First-principles data

In the lab, the (100) surface of MgO (Fm-3m) shows an ionisation energy of 6.7 eV (rock-salt, (100) face). The (100) surface of MgO (space group Fm-3m) was studied in DFT-r2SCAN, where its IP equals 5.44 eV.
Within DFT-r2SCAN, the (010) face of orthorhombic MgTl$_{2}$Te$_{2}$ (space group Ibam) is found to have an IP of 5.02 eV.
Within r2SCAN+rVV10, the (010) face of orthorhombic CdNdCsTe$_{3}$ (space group Cmcm) (remark: 4f levels left out) is found to have an IP of 3.09 eV.
Within DFT-r2SCAN, the (112) face of tetragonal AgCaF$_{4}$ (space group I4/mcm) is found to have an IP of 7.24 eV.
Within r2SCAN+rVV10, the (102) face of tetragonal BeZn$_{3}$Se$_{4}$ (space group I-42m) is found to have an IP of 6.04 eV.
Within DFT-r2SCAN, the (001) face of tetragonal SmNaO$_{2}$ (space group I4$_{1}$/amd) (remark: 4f levels left out) is found to have an IP of 4.03 eV.
Within r2SCAN+rVV10, the (001) face of CuAu-ordered InAgS$_{2}$ is found to have an IP of 5.47 eV.
The (13-2) face of monoclinic WHf$_{2}$O$_{6}$ (space group C2/m) was studied in r2SCAN+U+rVV10, where its IP equals 5.25 eV.
Within DFT-r2SCAN, the (110) face of tetragonal LaN (space group I4mm) is found to have an IP of 2.76 eV.
The (201) face of orthorhombic ordered Sr$_{0.75}$Ca$_{0.25}$S (space group Cmmm) was studied in r2SCAN+rVV10, where its IP equals 4.82 eV.
Within DFT-r2SCAN, the (100) face of monoclinic RuAsTe (space group P2$_{1}$/c) is found to have an IP of 5.20 eV.
The (010) surface of ZnMnSi2O6 (space group C2/c) was studied in r2SCAN+U, where its IP equals 5.88 eV.
Within r2SCAN+rVV10, the (10-14) face of rhombohedral LuNaO$_{2}$ (space group R-3m) is found to have an IP of 4.53 eV.
Within r2SCAN+rVV10, the (110) face of chalcopyrite MgSiSb$_{2}$ is found to have an IP of 5.14 eV.
Within DFT-r2SCAN, the (141) surface of Ba2La2O5 (space group Pnma) is found to have an IP of 3.68 eV.
Within r2SCAN+rVV10, the (110) face of tetragonal LaCa$_{2}$GeN (space group P4/mmm) is found to have an IP of 2.01 eV.
The (0001) face of triclinic Cr$_{8}$AlY$_{7}$Te$_{8}$O$_{48}$ (space group P-1) was studied in r2SCAN+U, where its IP equals 6.13 eV.
Within DFT-r2SCAN, the (010) surface of wolframite-type MgWO4 (space group P2/c) is found to have an IP of 7.31 eV.
Within r2SCAN+U, the (001) surface of Ca2CrO4 (space group Pbca) is found to have an IP of 3.84 eV.
Within DFT-r2SCAN, the (010) facet of Y$_{2}$MnSbO$_{7}$ (space group No. 74) is found to have an IP of 4.24 eV.
Within r2SCAN+rVV10, the (12-32) face of rhombohedral MoMg$_{3}$O$_{6}$ (space group R-3) is found to have an IP of 6.23 eV.
The (010) face of monoclinic GaMg$_{2}$SbN$_{4}$ (space group Pc) was studied in DFT-r2SCAN, where its IP equals 5.32 eV.
The (001) face of orthorhombic GdSeI (space group Pmmn) was studied in DFT-r2SCAN, where its IP equals 6.73 eV.
The (01-18) face of rhombohedral ordered Sr$_{0.25}$Ca$_{0.75}$O (space group R-3m) was studied in DFT-r2SCAN, where its IP equals 4.06 eV.